CuCdHgGaSe4 [C2] was studied in PET-OMat-S (machine-learned potential), where its mixing enthalpy with respect to I-42m CuHg2GaSe4 and I-42m CuCd2GaSe4 equals 1.076 meV/atom.

Within vdW-DF-C09, Cu2CdHg3Ga2Se8 [#5] (remark: doubtful: it includes the strain energy of another functional's geometry) is found to have a mixing enthalpy with respect to I-42m CuHg2GaSe4 and I-42m CuCd2GaSe4 of 0.060 meV/atom.